Computed values

[r2SCAN ΔSCF on r2SCAN+rVV10 geometries] clean (111)-oriented Cu2O surface, C atom (in C13H17HfO; bonded to 3 H and C; one of 2 alike) of reacted Hf(MeCp)2Me(OMe) (split into C13H17HfO (on O) and CH3 (on Cu)), surface coverage 0.81 nm⁻² (remark: not checked against measurements; another termination may be more stable; the surface is metastable, as it has a lower form; includes a rearrangement of the slab; other products may be lower): core-level C 1s binding-energy shift (relative to C bonded to 3 H and C in gaseous Hf(MeCp)2Me(OMe)) = -0.33 eV, initial-state part of the C 1s shift (relative to C bonded to 3 H and C in gaseous Hf(MeCp)2Me(OMe)) = 1.01 eV, final-state (screening) part of the C 1s shift (relative to C bonded to 3 H and C in gaseous Hf(MeCp)2Me(OMe)) = -1.34 eV
[PBEsol ΔSCF on HSE06 geometries] nitrided SiO2/4H-SiC (polar faces), C atom (bonded to 4 Si at 1.87 to 1.90 Å; 2.4 Å from the defect's centre; 3.3 Å into the 4H-SiC from the interface at the C face (000-1) of 4H-SiC) at interstitial H (charge 0; spin moment 1 μB; 2.1 Å into the 4H-SiC from the interface at the C face (000-1) of 4H-SiC) in a stack (remark: atoms' shifts narrowly missed their lab check; one small model of the interface; the mean of any spin-split line): C 1s CLS vs. the mean BE inside defect-free 4H-SiC = 0.06 eV
[PBEsol ΔSCF on r2SCAN geometries] 4H-SiC in P63mc, carbon interstitial complexed with an aluminum atom occupying a silicon lattice site, 4H polytype, charge +1, on the Si site with 4 C at 1.89 to 1.90 Å and the C site with 4 Si at 1.89 Å, atom: C with 1 C at 1.25 Å, 1 Si at 1.81 Å and 1 Al at 2.04 Å, part of the defect (remark: such values missed their lab check; less sure, as charge may have moved towards the hole): C 1s core-level shift with respect to the site-averaged pristine bulk value = 1.64 eV
[r2SCAN ΔSCF on r2SCAN+rVV10 geometries] clean Mo(110), C atom (bonded to 2 H, N and C) of intact adsorbed (3-aminopropyl)triethoxysilane, surface coverage 0.65 nm⁻² (remark: not checked against measurements): core-level C 1s binding-energy shift (relative to C bonded to 2 H, N and C in gaseous APTES, after adding the adsorbate-free surface's work function) = -0.03 eV, initial-state part of the C 1s shift (relative to C bonded to 2 H, N and C in gaseous APTES, after adding the adsorbate-free surface's work function) = 2.48 eV, final-state (screening) part of the C 1s shift (relative to C bonded to 2 H, N and C in gaseous APTES, after adding the adsorbate-free surface's work function) = -2.51 eV
[RPBE ΔSCF on r2SCAN+rVV10 geometries] bare CoSi2(111), ending in a Si-Co-Si trilayer, C atom (in C8H24N4Ta; bonded to 3 H and N; one of 8 alike) of reacted Ta(NMe2)5 (split into C8H24N4Ta (on Co and Si) and C2H6N (on Si)), coverage 0.91 per nm² (remark: not checked against measurements; other products may be lower): C 1s BE shift (adsorbate-free surface WF added, ref. C bonded to 3 H and N in PDMAT gas) = -0.18 eV
[PBEsol ΔSCF on r2SCAN+rVV10 geometries] clean Al(111), C atom (in C6H7; bonded to 3 C, and to Al of the surface) of reacted Pt(MeCp)Me3 (split into C3H9Pt (on Al) and C6H7 (on Al)), surface coverage 0.91 nm⁻² (remark: not checked against measurements; other products may be lower; a charge-transfer final state, so the main line may lie higher): core-level C 1s binding-energy shift (relative to C bonded to 3 C and Pt in gaseous Pt(MeCp)Me3, after adding the adsorbate-free surface's work function) = -1.38 eV
[PBEsol ΔSCF on r2SCAN+rVV10 geometries] Cl–Si(100)(2×1) with one Si–Cl bond per dimer atom, C atom (in C4H8O; bonded to 2 H and 2 C; one of 2 alike) of reacted butanal (inserted into a surface Si-Si bond), surface coverage 0.85 nm⁻² (remark: not checked against measurements; other products may be lower): core-level C 1s binding-energy shift (relative to C bonded to 2 H and 2 C in gaseous butanal, a mean over 2 such atoms) = -1.31 eV
[PBEsol ΔSCF on r2SCAN+rVV10 geometries] amorphous InGaZnO4 with 6.9 OH groups/nm², C atom (in C2H6GaO; bonded to 2 H, C and Ga) of the adsorbed product of the step O-GaEt2* + H2O → O-GaEt(OH)* + C2H6 (earlier: GaEt3 binds at O-H and loses Et as C2H6), surface coverage 0.86 nm⁻² (remark: not checked against measurements; one small patch, and a learned potential made the glass; the surface is metastable, as it has a lower form; the product may have lower forms): C 1s binding energy shift referenced to C bonded to 2 H, C and Ga in gaseous triethylgallium = -0.70 eV